Simulation summary

According to r2SCAN with semicore states, amorphous In-Ga-O with In:Ga = 2:1 (pristine) (remark: such values missed their lab check, which had only other elements; a learned potential made the glass) has an average absolute indium-115 quadrupole coupling constant C_Q (mean of 8 quenched samples) of 220 MHz, a lowest per-sample mean magnitude of the ¹¹⁵In nuclear quadrupole coupling constant C_Q across 8 quenched samples of 208 MHz, a mean ¹¹⁵In NQCC magnitude (C_Q, highest of 8 quenched configurations) of 234 MHz and a 1σ spread in mean magnitude of C_Q for ¹¹⁵In between 8 independently quenched samples of 10 MHz. At the DFT-r2SCAN level, the 12 In atoms in amorphous In-Ga oxide (In:Ga = 1:5) (defect-free, quenched sample 8) (remark: such values missed their lab check, which had only other elements; a learned potential made the glass) shows an overall mean magnitude of the ¹¹⁵In NMR quadrupolar coupling C_Q of 222 MHz, a mean absolute ¹¹⁵In C_Q of the 5 InO5 sites of 226 MHz and a mean absolute ¹¹⁵In C_Q of the 6 InO6 sites of 217 MHz. According to DFT-r2SCAN, In$_{2}$O$_{3}$ in the amorphous phase (pristine) (remark: such values missed their lab check, which had only other elements; a learned potential made the glass) has an average absolute indium-115 quadrupole coupling constant C_Q (mean of 7 quenched samples) of 196 MHz, a lowest per-sample mean magnitude of the ¹¹⁵In nuclear quadrupole coupling constant C_Q across 7 quenched samples of 190 MHz, a mean ¹¹⁵In NQCC magnitude (C_Q, highest of 7 quenched configurations) of 203 MHz and a 1σ spread in mean magnitude of C_Q for ¹¹⁵In between 7 independently quenched samples of 5 MHz.